Calculated properties

We ran WC on YSbCu2Te4 (P2/m) (remark: doubtful: it includes the strain energy of another functional's geometry) and found that its enthalpy of formation is -0.4 eV per atom. We ran PBEsol on CoCu3Al6 (P3m1) and found that its enthalpy of formation is -0.3 eV per atom.